DFT results

We ran DFT-LDA on MgZnS2 in Pna21 and found that its volume is 20 Å3/atom. We ran DFT (r2SCAN) on TaZn3 in P4/mmm and found that its resistivity ρ at 300 K is 11 μΩ-cm. We ran r2SCAN+rVV10 on Mo₂ReNbSe₈ in Pmm2 (under biaxial strain of -1.5% in the (010) plane) (remark: without LO-TO splitting) and found that its highest-frequency Γ mode without LO–TO splitting is 340 1/cm. When Al₃AuSc₂ in R3̄m is calculated with DFT (r2SCAN), the density of states within about 0.2 eV of the Fermi energy is 0.730 states/eV per atom, the ħω_p (directional average) is 4.820 eV, the ωp (basal plane) is 4.545 eV, the Drude ħω_p (c-axis component) is 5.327 eV, the orientation-averaged ρλ product is 10.40 10⁻¹⁶ Ω m² and the ρ0λ within the basal plane is 11.93 10⁻¹⁶ Ω m². We ran mTASK on SnGe₄Pb in P3m1 and found that its density of states within about 0.2 eV of the Fermi energy is 0.051 states/eV per atom. When Pt₂HfB₂ in I4/mmm is calculated with DFT-LDA, the density of states within about 0.2 eV of the Fermi energy is 0.314 states/eV per atom. When AlAs in P4₂/mnm is calculated with TASK, the calculated Eg^dir is 2.821 eV. Experiment gives AlAs (zincblende, F-43m) a smallest direct gap of 3.03 eV (300 K, excitonic gap, photoluminescence). We ran PET-OMat-S (machine-learned potential) on Sc₄ZnAs₄S in R3m and found that its formation energy is -0.8 eV per atom.